According to PET-MAD-S 1.6 (machine-learned potential), BaCd$_2$CTe [P3m1] has a C$_{44}$ of 30.84 GPa, a Hill-averaged Poisson ratio of 0.279, a longitudinal wave speed c$_L$ in a polycrystal of 3.647 km s⁻¹, a transverse sound velocity v$_t$ of the polycrystalline aggregate of 2.018 km s⁻¹ and a Debye temperature from elastic constants of 226.1 K.
At the PBEsol level, Co2Ni2AsP3 [Pmm2] shows a ΔE$_f$ of -0.47 eV atom⁻¹.